Computed values

Within DFT (PBEsol), AgAlSnS₄ (space group I4̄, tetragonal) (+1.6% (001) biaxial strain) (remark: without LO-TO splitting) is found to have a highest-frequency Γ mode without LO–TO splitting of 442 cm⁻¹.
Within r²SCANh, SC16 GaAs (space group Pa-3) (remark: doubtful: it includes the strain energy of another functional's geometry) is found to have a total energy per atom referenced to the zinc-blende (B3) structure of 175.3 meV atom⁻¹.